orthorhombic Lu₂Mn₂BiO₇ (lutetium manganese bismuth oxide) (space group Cmc2₁) was studied in r2SCAN, where its net magnetic moment equals 0.0 μB per atom.

Within mBJ, Ni4TiSiO8 (space group F-43m) (on the lattice of Ni4TiGeO8) is found to have a net magnetic moment of 0.6 μB per atom.

Within PBE+U, cubic Mg₂₃Eu₆Si (magnesium europium silicide) (space group Fm-3m) is found to have a net magnetic moment of 0.0 μB per atom.

Within PBE, cubic Hf₃VN₄ (hafnium vanadium nitride) (space group Pm-3m) (lattice parameters set to Hf₃TiN₄ values) (remark: doubtful) is found to have a net magnetic moment of 0.3 μB per atom.